Simulation summary

transition-state theory on optB88-vdW//r²SCAN+rVV10 run on a-Si3N4 with an areal density of 4.3 per nm² for NH2 and 4.3 per nm² for NH, reaction Mo(CO)6 → MoC6O6(NH2)* (in which the surface's Si-N bond parts, with what it took from the surface in brackets) at a full inhibitor layer of benzenethiol (bound by PhSH + NH2* → C6H5S* + NH3; 3.4 per nm²), less one molecule per cell,, 1.16 nm² slab cell, gas phase at 10 Pa (remark: not checked against measurements; its edge-sharing tetrahedra may be unusually reactive; one patch of a glass that a learned potential made; the slab has a lower form; with estimated vibrations) finished: common logarithm of the forward reaction rate coefficient (per second, from the adsorbed state) at 250 °C = -3.4